Computed values

Si substituting for Mo at the coincidence interface of tetragonal MoSi2(110) with two sheets of graphene, most stable site, one antisite atom per 0.71 nm², matched at 4:13 surface cells, rotated by 13.9°, graphene strained by 2.1% and 1.8% by r²SCAN+rVV10 (remark: an idealized interface, with no sites tried inside the graphene) → d_min(Si-Si) from the antisite atom 2.51 Å, shortest Si-Mo bond length at the antisite atom 3.02 Å, QTAIM charge of the Si antisite atom -0.19 e, Voronoi volume of the Si antisite 16.9 Å^3